crystal, system, method, result
transition state of the gas-phase abstraction Rh(EtCp)(CO)2 + NH2 → Rh(cyclo[C(CHCH3)CHCHCHCH])(CO)2 + NH3, doublet-state reaction, ωB97X-D3(BJ), breaking C–H bond length 1.26 angstrom; Mayer bond order of the scissile carbon–hydrogen bond 0.59; bond-forming N···H distance 1.35 angstrom; Mayer bond order of the forming N-H bond 0.47
transition state for gas-phase abstraction from Ga(C2H5)3 by atomic bromine to give Ga(CH3CH)(C2H5)2 and HBr, doublet-state reaction, ωB97X-D3(BJ), breaking C–H bond length 2.75 angstrom; Mayer bond order of the scissile carbon–hydrogen bond 0.00; bond-forming Br···H distance 1.42 angstrom; Mayer bond order of the forming Br-H bond 0.95
transition state of the gas-phase abstraction Cu(acac)2 + Cl → Cu(CH3C(O)CHC(CH2)O)(acac) + HCl, triplet path; acac: acetylacetonate, ωB97X-D3(BJ), breaking C–H bond length 1.31 angstrom; Mayer bond order of the scissile carbon–hydrogen bond 0.50; bond-forming Cl···H distance 1.52 angstrom; Mayer bond order of the forming Cl-H bond 0.53
the reactant complex of the gas-phase abstraction Ta((CH3)3CN)(N(CH3)2)3 + OH → Ta(CH3C(CH2)(CH3)N)(N(CH3)2)3 + H2O, doublet, ωB97X-D3(BJ), distance between the C and H atoms whose bond is broken in the reaction 1.10 angstrom; MBO of the C–H bond that breaks in the reaction 0.96; O–H distance (bond formed in the reaction) 3.89 angstrom; O-H MBO (bond formed on reaction) 0.00
the reactant complex of the gas-phase abstraction Rh(C2H4)2(acac) + NH2 → Rh(CH3C(O)CHC(CH2)O)(C2H4)2 + NH3, doublet; acac: acetylacetonate, ωB97X-D3(BJ), distance between the C and H atoms whose bond is broken in the reaction 1.10 angstrom; MBO of the C–H bond that breaks in the reaction 0.95; N–H distance (bond formed in the reaction) 4.54 angstrom; N-H MBO (bond formed on reaction) 0.00
reactant complex of the gas-phase abstraction Ru(cymene)(tmm) + CH3 → Ru(cyclo[C(CH(CH3)2)CHCHC(CH2)CHCH])(tmm) + CH4, "doublet; cymene: p-cymene, tmm: trimethylenemethane", ωB97X-D3(BJ), distance between the C and H atoms whose bond is broken in the reaction 1.10 angstrom; MBO of the C–H bond that breaks in the reaction 0.96; C–H distance (bond formed in the reaction) 4.53 angstrom; C-H MBO (bond formed on reaction) 0.00
the reactant complex of the gas-phase abstraction Ta(CH3)3Cl2 + CH3 → Ta(CH2)(CH3)2Cl2 + CH4, doublet, ωB97X-D3(BJ), distance between the C and H atoms whose bond is broken in the reaction 1.10 angstrom; MBO of the C–H bond that breaks in the reaction 0.95; C–H distance (bond formed in the reaction) 2.91 angstrom; C-H MBO (bond formed on reaction) 0.00
the transition state of the gas-phase abstraction Cu(iPr-amd) + Cl → Cu(CH3CH(CH3)NC(CH2)NCH(CH3)CH3) + HCl, "doublet path; iPr-amd: N,N'-diisopropylacetamidinate", ωB97X-D3(BJ), breaking C–H bond length 1.34 angstrom; Mayer bond order of the scissile carbon–hydrogen bond 0.47; bond-forming Cl···H distance 1.49 angstrom; Mayer bond order of the forming Cl-H bond 0.57
transition state of the gas-phase abstraction Ni(acac)2 + NH2 → Ni(CH3C(O)CHC(CH2)O)(acac) + NH3, quartet path; acac: acetylacetonate, ωB97X-D3(BJ), breaking C–H bond length 1.30 angstrom; Mayer bond order of the scissile carbon–hydrogen bond 0.58; bond-forming N···H distance 1.31 angstrom; Mayer bond order of the forming N-H bond 0.48
the transition state of the gas-phase abstraction Ga(C2H5)3 + NH2 → Ga(C2H4)(C2H5)2 + NH3, doublet path, ωB97X-D3(BJ), breaking C–H bond length 1.31 angstrom; Mayer bond order of the scissile carbon–hydrogen bond 0.62; bond-forming N···H distance 1.44 angstrom; Mayer bond order of the forming N-H bond 0.31